Computed values

At the DFT-HSE06 level, orthorhombic indium tungstate(100) (13.5-Å-thick slab) shows a computed band gap of 5.59 eV.

At the PBEsol+D3(BJ) level, MgHgZn2Se3S in Cm, no. 8 (remark: doubtful: it includes the strain energy of another functional's geometry) shows an energy of mixing from MgHgZn2Se4 and MgHgZn2S4 in the Cm structure of -10.09 meV/atom.

According to DFT-HSE06, Zn2ZrTi2SnO10 in Cm (remark: doubtful) has a hole mass (harmonic mean over directions) of 3.048 m_e.

According to rev-vdW-DF2, MgPtIn(100) in I4mm, no. 107 (5.2-Å-thick slab) has a computed band gap of 0.00 eV.

According to optB88-vdW, BaCaRh6Ge4 in P6/mmm, no. 191 has a volume of 18.5 Å³ per atom.

According to DFT (LDA), Sc3Co2Si4 in C2/m, no. 12 has a density of states within about 0.2 eV of the Fermi level of 0.610 states/eV per atom.

According to DFT-HSE06, a (110) film of LaPt (thickness ≈ 13 Å, Sc substituted for the outermost La) has a work function of 3.92 eV.

At the DFT-PBEsol level, the (010) surface of PtCu2Al in C2/m (4.2 Å film) shows a surface energy of 2.11 J/m².

According to MACE-MPA-0 (machine-learned potential), BaLaO2I in I4mm has a bulk modulus of 36 GPa.

According to DFT-PBEsol, Cu2InAlTe4(100) in I-4, no. 82 (6.1-Å-thick slab) has an ionization potential of 4.81 eV.

According to r2SCAN+SOC, a neutral vacancy on the Zr sublattice (V_Zr) (next to 4 Ge and 2 Si) in Zr3GeSi in C2/m, no. 12 (cell size N_atoms = 30) has a density of states within about 0.4 eV of the Fermi level of 0.678 states/eV per atom.

According to AM05, the (100) surface of Ti3CoSi2 in Pnnm (12.6 Å film) has a net magnetic moment of 0.12 μB per atom.

At the PBEsol+SOC level, NaTbS2(11-20) in R-3m, no. 166 (4.0-Å-thick slab) shows a net magnetic moment of 1.48 μB per atom.

According to DFT-HSE06, Cs2Rb2ZnBi2 in R-3m, no. 166 has a lattice constant a of 11.20 Å, a lattice constant b of 6.466 Å, a lattice constant c of 11.10 Å, a density of 4.036 g/cm³, a mean distance to the nearest neighbour of 3.350 Å and a mean distance from Zn to its 2 nearest neighbours of 2.573 Å.

At the MACE-MPA-0 (machine-learned potential) level, Cs2HOCl in P21/m, no. 11 shows a volume of 29.9 Å³ per atom.

At the vdW-DF-cx level, MgPt2Al in I4/mmm, no. 139 (remark: doubtful: it includes the strain energy of another functional's geometry) shows a formation energy of -0.90 eV per atom.